4H-SiC (P63mc), Al on Si's site, 4H polytype, hexagonal (h) Si site, charge -1, no free-carrier scattering, averaged over directions by PBEsol (partly with r2SCAN force constants) + T-matrix and Boltzmann transport (remark: the same calculation in r2SCAN missed its lab check on dopants that give free carriers; the defect's scattering is probably a little low) => lattice thermal conductivity at 300 K for a defect concentration of 1 × 10¹⁷ cm⁻³ 425 W/m-K, κ_ph (T = 300 K, n_def = 1 × 10¹⁸ cm⁻³) 425 W/m-K, κ_L at 300 K with 1 × 10¹⁹ defects/cm³ 420 W/m-K, lattice heat conductivity for 1 × 10²⁰ defects per cubic centimetre at 300 K 381 W/m-K, lattice thermal conductivity at 300 K for a defect concentration of 1 × 10²¹ cm⁻³ 259 W/m-K